Computed values

Compound  Space group  System  Theory  Lattice parameter along the a axis [Å]  Average distance from the impurity site to the 8 nearest atoms [Å]  Volume change per atom [%]
cubic ordered SrMg₀.₅Zn₀.₅  Fm-3m  Li incorporated on the Mg sublattice, 1 in 8  r²SCAN  8.078  3.494  -0.174